Computed values

1. Mg4SeTe3 [Pmm2]: Boltzmann equation in r2SCAN+rVV10 Wigner coherence term as a fraction of the total lattice thermal conductivity at 300 K (r2SCAN, Boltzmann transport) 0.77 %, κph anisotropy ratio (max/min, 300 K, r2SCAN-BTE) 1.16, lowest directional κL at 300 K (r2SCAN, phonon BTE) 9.43 W/(m·K), r2SCAN Boltzmann-equation mean phonon linewidth relative to frequency at 300 K 0.82 %, r²SCAN+rVV10 κl,avg at T = 300 K 9.95 W/(m·K)
2. Lu2WO6 [P42/mnm]: Boltzmann equation in r2SCAN Wigner coherence term as a fraction of the total lattice thermal conductivity at 300 K (r2SCAN, Boltzmann transport) 4.00 %, κph anisotropy ratio (max/min, 300 K, r2SCAN-BTE) 1.10, lattice thermal conductivity along the least conductive direction at 300 K (r2SCAN) 10.72 W/(m·K), r2SCAN Boltzmann-equation mean phonon linewidth relative to frequency at 300 K 2.00 %, orientation-averaged phonon thermal conductivity at 300 K from r²SCAN Boltzmann transport calculations 11.08 W/(m·K)
3. O4VZn2 [P4_122]: r2SCAN+rVV10 (remark: the magnetic order is undecided) magnetic moment 0.14 μB per atom
4. Nb9Mo7 [P4/mmm]: r²SCAN mean atomic volume 16.8 Å^3/atom
5. In4Mg5Pd2 [Pbam]: r2SCAN, for the best-conducting or the mean polarisation lowest plasmon energy (best-conducting or mean polarization) 10.78 eV
6. CClLa2N3 [Cmmm]: G0W0@r2SCAN (with r2SCAN's spin-orbit coupling added) theoretical lowest direct G₀W₀ quasiparticle gap including SOC 3.76 eV, theoretical G₀W₀+SOC gap difference Eg(direct) − Eg(fundamental) 0.76 eV
7. cubic perovskite barium zirconate: BSE on r2SCAN X-ray linear dichroism (XLD) at the oxygen K edge 0.00 Mb, Bethe-Salpeter exciton binding energy Eb of the first O 1s absorption peak 0.0 eV
8. Li3MoN3 [Cmc2_1]: HSE06 magnetic moment 0.00 μB per atom